DFT results

trigonal NaCuSi3S7 (P3_1, trigonal) by r²SCAN -> net spin moment 0.0 μB per atom
β-Al0.25In0.25Ga1.5O3/β-Al0.5In0.5GaO3 heterostructure, coherently strained to (001)-oriented β-Ga2O3 by a dielectric-dependent hybrid + spin-orbit coupling -> conduction band offset (β-Al0.5In0.5GaO3 relative to β-Al0.25In0.25Ga1.5O3) -0.0290 eV, calculated E_g(β-Al0.25In0.25Ga1.5O3) 5.04 eV, calculated E_g(β-Al0.5In0.5GaO3) 4.81 eV
β-Al0.25Ga1.75O3/β-AlGaO3 heterostructure, coherently strained to (010)-oriented β-Al0.5Ga1.5O3 by a dielectric-dependent hybrid + spin-orbit coupling -> conduction band offset (β-AlGaO3 relative to β-Al0.25Ga1.75O3) 0.853 eV, calculated E_g(β-Al0.25Ga1.75O3) 5.38 eV, calculated E_g(β-AlGaO3) 6.26 eV
CaF2(110) on AlGaAs2(100) [zincblende (110)] by r²SCAN+rVV10 -> interfacial work of separation 1.21 J/m^2, smallest cross-interface atomic separation 1.81 Å, dipole-induced potential shift at the interface -2.59 eV
SiGe(110) on PbTi3O7(100) by r²SCAN+rVV10 -> interfacial work of separation 1.65 J/m^2, smallest cross-interface atomic separation 1.67 Å, dipole-induced potential shift at the interface 2.17 eV
Zn0.125Cd0.875Se/ZnSe0.5Te0.5 heterostructure, coherently strained to (001)-oriented Zn0.25Cd0.75Se by HSE06 + spin-orbit coupling -> conduction band offset (ZnSe0.5Te0.5 relative to Zn0.125Cd0.875Se) 0.913 eV, valence band offset (Zn0.125Cd0.875Se relative to ZnSe0.5Te0.5) -0.515 eV, calculated E_g(Zn0.125Cd0.875Se) 1.44 eV, calculated E_g(ZnSe0.5Te0.5) 1.83 eV
KI(100)/K3AuO(110) heterostructure by r²SCAN+rVV10 with HSE06 band edges -> valence band offset (KI relative to K3AuO) -2.11 eV, conduction band offset (KI relative to K3AuO) 1.20 eV
Pt(110) on CoGe2(201) by r²SCAN+rVV10 -> interfacial work of separation 3.95 J/m^2, smallest cross-interface atomic separation 2.44 Å, contact potential difference Φ(Pt) − Φ(CoGe2) 0.627 eV